First-principles data

1. hexagonal NaPd2 (P63/mmc, No. 194), ε_biax = -1.2% in the (0001) plane: PET-MAD-S 1.6 (machine-learned potential) average volume per atom 17 Å^3/atom
2. ordered MoS1.5Te0.25Se0.25, ultrathin sheet: PBE calculated smallest direct gap 1.619 eV